Relaxed structures from a DFT study of one impact of a neutral 25 eV Ar atom on Si(111), with one H on each top Si atom, after 7.8 exchanges per nm² of H for F; incident along the normal, aimed at a point 0.1 Å from the highest Si atom, on a line that passes 0.10 Å from F 1.6 Å above the top and 0.10 Å from Si at the top

They can include metastable forms, forms that only their symmetry keeps from distorting, and reference structures, such as a clean host or a free molecule. Many lattices were held, and may come from another functional. Learned potentials proposed many of the starting structures, and made any amorphous part.

A slab after an impact (9 F, 9 H and 72 Si atoms), relaxed in r2SCAN with the first 27 atoms held:
90
Lattice="-5.7655 9.9861 0 -5.7655 -9.9861 0 0 0 27.3" pbc="T T F"
H -5.766 -5.548 2
H -7.687 -2.219 2
H -3.844 -2.219 2
H -9.609 1.11 2
H -5.766 1.11 2
H -1.922 1.11 2
H -7.687 4.438 2
H -3.844 4.438 2
H -5.766 7.767 2
Si -5.766 -5.548 3.496
Si -7.687 -2.219 3.496
Si -3.844 -2.219 3.496
Si -9.609 1.11 3.496
Si -5.766 1.11 3.496
Si -1.922 1.11 3.496
Si -7.687 4.438 3.496
Si -3.844 4.438 3.496
Si -5.766 7.767 3.496
Si -3.844 -6.657 4.28
Si -5.766 -3.329 4.28
Si -1.922 -3.329 4.28
Si -7.687 0 4.28
Si -3.844 0 4.28
Si 0 0 4.28
Si -5.766 3.329 4.28
Si -1.922 3.329 4.28
Si -3.844 6.657 4.28
Si -3.887 -6.712 6.558
Si -5.828 -3.322 6.638
Si -1.932 -3.321 6.634
Si -7.707 -0.092 6.641
Si -3.862 -0.023 6.64
Si -5.753 3.31 6.635
Si -1.941 3.327 6.642
Si -5.781 9.945 6.644
Si -3.892 6.632 6.652
Si -5.777 -7.799 7.337
Si -3.87 -4.396 7.423
Si -7.634 2.143 7.411
Si -3.845 2.18 7.445
Si -7.725 -4.453 7.457
Si -9.641 -1.145 7.473
Si -5.777 -1.136 7.456
Si -1.949 -1.121 7.453
Si -5.822 5.513 7.46
Si -8.574 3.909 8.707
Si -4.839 -7.249 9.391
Si -7.704 -4.468 9.816
Si -5.819 -1.161 9.822
Si -1.955 -1.175 9.822
Si -9.647 -1.107 9.846
Si -3.863 2.186 9.804
Si -5.773 5.546 9.818
Si -7.574 2.061 9.926
Si -3.938 -4.348 9.96
F -6.572 -8.361 10.588
Si -3.861 4.402 10.582
Si -5.791 -5.554 10.677
Si -7.744 -2.258 10.652
Si -3.881 -2.164 10.673
Si -5.669 1.003 10.681
Si -9.542 1.107 10.662
Si -5.782 7.745 10.656
Si -2.241 0.889 10.843
Si -7.599 4.437 10.818
Si -3.898 4.415 12.915
Si -5.709 -6.047 12.977
Si -3.916 -2.402 13.017
Si -7.726 -2.246 13.02
Si -5.856 1.062 13.035
Si -9.882 1.554 12.966
Si -5.816 7.742 13.018
Si -7.943 4.127 13.106
Si -2.216 0.935 13.197
Si -5.774 -3.67 13.702
Si -0.084 0.054 13.715
Si -7.939 0.168 13.699
Si -2.057 3.231 13.705
Si -5.82 3.334 13.671
Si -7.724 6.453 13.705
Si -3.882 6.614 13.723
Si -4.103 -0.234 13.915
F -5.773 -3.641 15.309
F -11.492 0.047 15.326
F -7.939 0.153 15.308
F -5.731 3.396 15.283
F -2.058 3.394 15.312
F -7.692 6.485 15.317
F -3.863 6.518 15.33
F -4.221 -0.334 15.513
